Within r2SCAN, C15 Pt₂Eu is found to have an absorptive part of the interband relative permittivity at 3 eV of 12 and an absorptive part of the interband relative permittivity at 5 eV of 5.8.